Computed values

Task: estimate the PBEsol result for the (1 0 0) surface plane of MgAg3 (I4/mmm) (film thickness 10.2 Å).
Answer: electronic density of states near the Fermi level (within about 0.2 eV) 0.391 states/eV per atom

Task: estimate the PBE result for InAlPSb (R3m).
Answer: electronic density of states near the Fermi level (within about 0.2 eV) 0.076 states/eV per atom

Task: estimate the PBE result for the (1 1 0) surface plane of Heusler FeCo2In (film thickness 4.2 Å).
Answer: electronic density of states near the Fermi level (within about 0.2 eV) 1.115 states/eV per atom, spin polarisation near the Fermi level -49.86 % and maximum local spin moment 2.598 Bohr magnetons

Q: What does r²SCAN+rVV10 give for a two-dimensional (2D) nanosheet of Sn2TeS2Se (Cm) (1 monolayer)?
A: The electronic density of states near the Fermi level (within about 0.2 eV) is 0.160 states/eV per atom.

Q: What does PBEsol give for the (0 1 0) surface plane of PtNiGeSi (P21/m) (film thickness 5.3 Å)?
A: The electronic density of states near the Fermi level (within about 0.2 eV) is 0.554 states/eV per atom.

Task: estimate the PBE+D3(BJ) result for the (11-20) surface of AgAl (P-6m2) (5.9 Å film) (remark: doubtful).
Answer: electronic density of states near the Fermi level (within about 0.2 eV) 0.314 states/eV per atom

Q: What does PBE give for the (11-20) surface plane of Hf4N3 (R3m) (film thickness 8.0 Å)?
A: The electronic density of states near the Fermi level (within about 0.2 eV) is 0.511 states/eV per atom.

Task: estimate the WC result for a two-dimensional (2D) nanosheet of HfTiS2Se2 (P2/m) (3 layers thick).
Answer: electronic density of states near the Fermi level (within about 0.2 eV) 0.115 states/eV per atom

Q: What does r²SCAN+D3(BJ) give for NaZnSb (sodium zinc antimonide) (P4/nmm)?
A: The electronic density of states near the Fermi level (within about 0.2 eV) is 0.084 states/eV per atom.

Task: estimate the PBEsol result for the (100) surface of LaTiSi2 (Pmn21) (3.7 Å film).
Answer: electronic density of states near the Fermi level (within about 0.2 eV) 1.017 states/eV per atom

Q: What does PBE give for the (1 1 0) surface plane of L10 NiFe (film thickness 7.1 Å)?
A: The electronic density of states near the Fermi level (within about 0.2 eV) is 1.096 states/eV per atom, the spin polarisation near the Fermi level is -71.09 % and the maximum local spin moment is 2.956 Bohr magnetons.

Task: estimate the vdW-DF-cx result for the (100) surface of BaSrSi4 (I-4m2) (6.7 Å film).
Answer: electronic density of states near the Fermi level (within about 0.2 eV) 0.404 states/eV per atom